rev-vdW-DF2 gives the band of the antisymmetric Si-C stretch of CH3 bonded to Si (mixed with the rock of CH3 bonded to Si; one mode per cell) at the reacting site after the step O-H* + SiMe3(NMe2) → O-SiMe3* + HNMe2 on (101) surface of α-cristobalite SiO2 with 4.9 Q³ silanols/nm² (supercell cross-section 1.6 nm²) (remark: such values missed their lab check in r2SCAN+rVV10; the product may have lower forms; less sure, as it couples to atoms that were held) a harmonic wavenumber of 676 cm-1.
DD-PBE0 on HSE06 geometries predicts that Sn on Hf's site next to interstitial O in monoclinic HfO2 (P21/c) (charge -1, spin 1/2, about C1 symmetry) (remark: this charge is never the stable one) has a net spin on all the Hf atoms of -0.04 electrons, a net spin on all the O atoms of 1.04 electrons and a net spin on all the Sn atoms of 0.00 electrons.
PBEsol ΔSCF on r2SCAN+rVV10 geometries gives an F atom (bonded to C; 2.3 Å above the adsorbate-free surface's top heavy atom; one of 3 alike) of intact adsorbed hexafluoroacetylacetone (enol) on clean (110)-oriented GaAs surface (coverage = 0.74/nm2) (remark: not checked against measurements) a core-level F 1s binding-energy shift (relative to F bonded to C in gaseous Hhfac, a mean over 3 such atoms) of -1.94 eV.
RPBE//rev-vdW-DF2 predicts that Al(C2H5)3 adsorbed on Al-terminated RuAl(100) precovered with 1.9 dmbd per nm² (1.61 nm² cell, dmbd: 2,3-dimethylbutadiene) (remark: the same calculation in rev-vdW-DF2 missed its lab check on clean surfaces) has an adsorption energy (negative if bound) of 1.28 eV.
transition-state theory on r2SCAN+rVV10 gives a single Au atom adsorbed on the Cu(100) surface at a biaxial tensile strain of 3% (remark: not checked against measurements; the prefactor is assumed, and may be tenfold off) a rate per path of exchange with a surface atom (25 °C) of 6.8 s⁻¹, a rate per path of exchange with a surface atom (100 °C) of 1400 s⁻¹, a rate per path of exchange with a surface atom (250 °C) of 600000 s⁻¹ and a rate per path of exchange with a surface atom (400 °C) of 1.7e+07 s⁻¹.
transition-state theory with Eckart tunneling on ωB97M-V//ωB97X-D3(BJ) predicts that the gas-phase abstraction Ru(PhEt)(chd) + F → Ru(cyclo[CH2CHCHCHCHCH])(PhEt) + HF (PhEt: ethylbenzene, chd: 1,3-cyclohexadiene) (remark: not checked against measurements; in ωB97M-V at 300 °C it's limited by collisions, so only an upper bound; overstated, as the saddle lies below the reactants) has a log10 of the rate constant in cm³ molecule⁻¹ s⁻¹ (100 °C, high-pressure limit) of -9.3, a log10 of the rate constant in cm³ molecule⁻¹ s⁻¹ (200 °C, high-pressure limit) of -9.2, a log10 of the rate constant in cm³ molecule⁻¹ s⁻¹ (300 °C, high-pressure limit) of -9.2 and a log10 of the rate constant in cm³ molecule⁻¹ s⁻¹ (400 °C, high-pressure limit) of -9.2.
r²SCAN gives molybdenum diffusion via vacancies in hafnium carbide (HfC) (#225) (at a Hf lattice site with a paired Hf vacancy, rich limits bounded by the pure elements or by spontaneously forming vacancies, no competing compounds included) (remark: this method missed its lab check; a lower path may be missing; diffusion in real samples may be far faster) an activation energy of diffusion with equilibrium vacancies (Hf-rich) of 13.25 eV and an activation energy of diffusion with equilibrium vacancies (C-rich) of 11.81 eV.
harmonic transition-state theory on RPBE//rev-vdW-DF2 gives HCOOH(ads) → HCO(ads) + OH(ads) on ethylbenzene-precovered Mo(321) (1.2 PhEt per nm²) (1.67 nm² cell, PhEt: ethylbenzene) a log10 of the forward rate constant in s⁻¹ (200 °C) of 9.0, a log10 of the forward rate constant in s⁻¹ (300 °C) of 9.7, a log10 of the forward rate constant in s⁻¹ (400 °C) of 10.2 and a log10 of the backward rate constant in s⁻¹ (300 °C, per site at unit coverages) of -6.1.
optB88-vdW//rev-vdW-DF2 predicts that the reaction Ru(C2H5)Cp(CO)2* → Ru(CH3CH)Cp(CO)2* + H* on Ru(0001) precovered with 10.1 O per nm² (cell cross-section 1.59 nm^2) (remark: the same calculation in rev-vdW-DF2 missed its lab check on clean surfaces' barriers; the barrier may be too high, as the path starts above the reactants' lowest state; any barrier to entering the layer is left out) has an energy of the transition state relative to the gas-phase reactant of 0.15 eV.
HSE06 on r2SCAN geometries gives an In atom (bonded to 5 O at 2.03 to 2.33 Å) in amorphous In-Ga-Zn oxide (In:Ga:Zn = 5:1:3) (defect-free, quenched sample 5) (remark: such values missed their lab check, which had only other elements; a learned potential made the glass) a quadrupole coupling C_Q of ¹¹⁵In of 258 MHz.
DFT-LDA predicts that a SnSSe (Se-Sn-S from the bottom) on HfSe2 bilayer sliding from AbC AbC to AbC BcA stacking (stacking sequence read from the bottom up, capital letters denote anions, lattice-matched by strain) (remark: not checked against measurements) has a lattice constant of 3.685 Å, a change in the electrostatic potential step (vacuum above minus below) of -93.5 mV, a switchable 2D polarization (half the magnitude of the change in the vertical dipole per area) of 0.414 pC/m, a sliding barrier (out of AbC AbC stacking) of 29.13 meV per unit cell, a sliding barrier per area (out of AbC AbC stacking) of 2.477 meV/Å² and a sliding barrier (out of AbC BcA stacking) of 5.51 meV per unit cell.
LAK on r2SCAN geometries predicts that an O atom (bonded to 1 In and 3 Zn; 2.77 Å from the defect) at interstitial H (charge +1; as a hydroxyl; nearest metals In at 2.6 Å, In at 2.6 Å, In at 2.7 Å, Zn at 2.8 Å and Zn at 2.9 Å) in a-In-Zn-O (cation ratio In:Zn = 2:1) (remark: such values missed their lab check; a learned potential made the glass) has a quadrupole coupling C_Q of ¹⁷O of 2.18 MHz.
r²SCAN predicts that an O atom (bonded to 2 In, 1 Ga and 1 Zn; 3.95 Å from the defect) at an O vacancy holding one H (charge -1; as H on metal; the missing O was bonded to 2 In and 1 Ga; nearest metals In at 1.9 Å, In at 2.1 Å, Ga at 2.4 Å, Ga at 3.3 Å and Ga at 3.4 Å) in a-In–Ga–Zn–O with cation ratio In:Ga:Zn = 3:2:1 (remark: such values missed their lab check; a learned potential made the glass; it may ionize in a larger cell; metals trap two of the electrons, and in HSE06 such forms are almost never as stable as charge +1) has a quadrupole coupling C_Q of ¹⁷O of -2.87 MHz and a field-gradient asymmetry η of 0.36.
LAK on r2SCAN geometries predicts that an O atom (bonded to 2 Ga and 1 Zn; 1.62 Å from the defect) at interstitial H (charge +1; as a hydroxyl; nearest metals Ga at 2.4 Å, Ga at 2.4 Å, Ga at 2.6 Å, Zn at 2.7 Å and Zn at 3.1 Å) in amorphous Ga-Zn oxide (Ga:Zn = 5:1) (remark: such values missed their lab check; a learned potential made the glass) has a quadrupole coupling C_Q of ¹⁷O of 3.14 MHz.
HSE predicts that interstitial O near the interfaces of the HfO2/SiO2 stack on Si(001) (1.6 Å into the amorphous HfO2 from interface 2, the first interface of SiO2 with HfO2, bonded to 4 Hf at charge -2) (remark: one site in one model) has a net spin moment (charge state -2) of 0.00 μB, a length of the O atom's shortest bond, to Hf (charge state -2) of 2.028 Å and an intrinsic atomic orbital (IAO) charge of the O atom (charge state -2) of -0.81 e.
r²SCAN predicts that the calcium-carbon pair (Ca_Al–C_O) in alpha-aluminum oxide (#167) (most favourable atomic arrangement for each defect charge) (remark: not checked against measurements) has a lowest principal value of the elastic dipole (positive if it expands the crystal) (charge +1, Fermi level at the valence band top) of 20.6 eV, a middle principal value of the elastic dipole (positive if it expands the crystal) (charge +1, Fermi level at the valence band top) of 25.5 eV and a highest principal value of the elastic dipole (positive if it expands the crystal) (charge +1, Fermi level at the valence band top) of 41.6 eV.
RPBE//r2SCAN+rVV10 predicts that the reaction N-H* + Si2Cl6 → N-Si(SiCl3)Cl2* + HCl (first ligand exchange; SiCl3 = trichlorosilyl) on TiN(111), with a full layer of NH in the places of the next N (periodic surface cell, 0.93 nm²) (remark: not checked against measurements) has an adsorption energy before reaction (negative if bound) of 0.42 eV, a reaction energy (from the separated reactants to the separated products) of 1.82 eV, a reaction energy (from the separated reactants to the separated products, at the best site found) of 0.62 eV, a reaction energy (from the separated reactants to the adsorbed products, before desorption) of 1.91 eV and a desorption energy of the gaseous product of -0.09 eV.
RPBE on r2SCAN geometries predicts that Cr migration by the vacancy mechanism in VN (P-6m2) (on V's site, paired with a vacancy of V) (remark: the same calculation in r2SCAN missed its lab check) has an activation energy of diffusion at a fixed vacancy concentration of 2.56 eV.
r²SCAN predicts that a Ga atom (bonded to 4 O; to 5 O without the defect; 2.40 Å from the defect) at an O vacancy (charge +2; the missing O was bonded to 1 In and 2 Ga; nearest metals Ga at 2.4 Å, In at 2.5 Å, Ga at 3.4 Å, In at 3.4 Å and Ga at 3.4 Å) in amorphous In-Ga-Zn oxide (In:Ga:Zn = 2:3:1) (remark: not checked against measurements; a learned potential made the glass; includes a lasting rearrangement of the glass; without the cell's charged background, about 0.2 eV higher per unit of positive charge; with the core hole its sign may differ) has an initial-state Ga 1s binding-energy shift (relative to its element's mean in the defect-free film) of -0.19 eV and an initial-state Ga 1s binding-energy shift (relative to the same atom without the defect) of 0.18 eV.
r2SCAN+rVV10 gives 4H-SiC(000-1), with one H on each top C atom, after replacing 9.2 H per nm² by I (0.98 nm² cell) (remark: from a provisional projection; on the hexagonally stacked one of this polytype's two terraces; this coverage is unstable against its neighbours, or a lower structure was missed) a mean I-C ICOHP (added I bonded to 1 C) of -4.35 eV and a mean I-C bond order ICOBI (added I bonded to 1 C) of 0.87.
GGA-PBEsol gives cadmium telluride (CdTe) (#216) (stretched along [210], otherwise unconstrained) (remark: the same calculation in r2SCAN missed its lab check) an ideal tensile strength (first peak of the true stress) of 5.56 GPa.
harmonic transition-state theory on RPBE//rev-vdW-DF2 predicts that SiH3N(CH3)2* dissociation to SiH2N(CH3)2* and H* on the Ni/Si-terminated NiSi(111) surface at a preadsorbed CO coverage of 8.6 nm⁻² (cell cross-section 1.16 nm^2) (remark: the surface itself rearranges; the barrier may be too high, as the path starts above the reactants' lowest state; the layer rearranges into a higher form than its reference, and a lower one may exist; may be too fast, as any rise to the separated fragments isn't counted; the reactant is unbound in this method, so this means little) has a log10 of the forward rate constant in s⁻¹ (200 °C) of -0.6, a log10 of the forward rate constant in s⁻¹ (300 °C) of 1.5 and a log10 of the forward rate constant in s⁻¹ (400 °C) of 3.1.
rev-vdW-DF2 predicts that an ordered monolayer of the alkyne C6H10 (Ge-H* + R-C≡CH → Ge-CH=CHR*, R = butyl) on H-terminated Ge(111) (one H per surface Ge atom) (coverage 4.81 molecules nm⁻², 2 per surface cell) (remark: this kind of calculation missed its lab check; such tilts were far too large) has a mean tilt of the tails from the surface normal of 41 degrees.
LAK on r2SCAN geometries gives a Ga atom (neighbours O at 1.87, 1.89, 1.95 and 2.12 Å; H at 1.73 Å; nearest metal Zn at 2.69 Å; 1.73 Å from the defect) at an O vacancy holding one H (charge +1; as H on metal; the missing O was bonded to 2 Ga and 1 Zn; nearest metals Zn at 1.9 Å, Ga at 2.0 Å, Ga at 2.4 Å, Zn at 3.2 Å and Ga at 3.3 Å) in a-Ga-Zn-O (cation ratio Ga:Zn = 1:2) (remark: such values missed their lab check; a learned potential made the glass) a quadrupole coupling C_Q of ⁷¹Ga of -24.9 MHz and a field-gradient asymmetry η of 0.47.
B2GP-PLYP-D3(BJ)//ωB97X-D3(BJ) gives dissociative electron ionization of gas-phase NbF5(thf) in which the charge goes to the released oxolane, with neutral NbF5 and 2 outgoing electrons (thf: tetrahydrofuran) (remark: not checked against measurements) a thermochemical threshold energy at 0 K of 10.57 eV.
DD-r2SCAN predicts that N on O's site next to a vacancy of Zn in InGaZnO4 (P2/m) (with its cations ordered, on the O site with 2 Ga + 2 Zn neighbours at a mean 2.03 Å, net spin 0 μB at charge -1 and 1 μB at charge -2, in a metastable form at charge -1) (remark: one charge is never the lowest (negative U); a lower electronic state was found) has a mass-weighted displacement ΔQ between the charge states (-1/-2) of 2.18 amu^½ Å and a largest displacement of an atom between the charge states (-1/-2) of 0.11 Å.
r2SCAN on HSE06 geometries gives rhodium incorporated on the gallium sublattice (Rh_Ga) in β-gallium(III) oxide (charge +1, spin 1/2, on the Ga site with 6 O at a mean 2.00 Å, about Cs symmetry, nucleus: Rh with 6 O at 1.93 to 2.03 Å, part of the defect and with the most spin) (remark: transition-metal guests' couplings missed their lab check; the orbital term is left out, and may be large) an isotropic ¹⁰³Rh hyperfine coupling a of 39.1 MHz and an axial ¹⁰³Rh hyperfine coupling b (A∥ = a + 2b) of 18.8 MHz.
r2SCAN+rVV10 gives the reaction Ni* + 2 Cl* + C2H6(g) → NiCl(C2H5)(g) + HCl(g) at the added Ni atom (originally bonded to 4 Cl) on NiCl2(10-14) with a single extra NiCl2 formula unit (1.44 nm^2 surface supercell) (remark: this method missed its lab check on which materials etch; another spin state is close in energy) an overall reaction energy per atom removed of 3.09 eV.
r²SCAN gives substitutionally Ga-doped w-CdS (P6₃mc), Ga_Cd at 1.39% site fraction of the Cd sublattice, 2.8×10²⁰ cm⁻³ (regular array of uncharged dopant atoms, r2SCAN+rVV10-optimized cell of the undoped host, spin-orbit effects omitted) (remark: not checked against measurements) a Fermi level above the conduction band edge (undoped host with as many electrons in rigid bands) of 0.679 eV and a density of states at the Fermi level (undoped host with as many electrons in rigid bands) of 8.2e+20 per eV per cm³.
RPBE predicts that diffusion of N interstitials along the Σ3 (112) symmetric tilt boundary with [1-10] tilt axis in CsCl-type RhAl (remark: not checked against measurements) has a migration barrier (along [1-10]) of 1.34 eV, a migration barrier (along [11-1]) of 1.67 eV, a migration barrier in the easiest direction minus the bulk's of 1.18 eV and a migration barrier in the easiest direction minus the bulk's, plus the segregation energy of -0.65 eV.
HSE gives silver incorporated on the zirconium sublattice (Ag_Zr) in m-zirconium dioxide (total magnetization (μB): 1 for q = 0, 0 for q = -1) (remark: one charge is never the lowest (negative U); the same atoms are lower as another defect) a mass-weighted displacement ΔQ between the charge states (0/-1) of 2.77 amu^½ Å and a largest displacement of an atom between the charge states (0/-1) of 0.21 Å.
RPBE//r2SCAN+rVV10 predicts that a neutral Sn atom on Ga's site in GaN(000-1):H (θ_H = 0.75 ML, cell area 1.05 nm²) (remark: r2SCAN+rVV10 missed its lab check; the polar slab has an unscreened field) has a segregation energy from the sixth atomic layer to the second atomic layer (negative if favourable) of 0.00 eV and a segregation energy from the sixth atomic layer to the fourth atomic layer (negative if favourable) of -0.10 eV.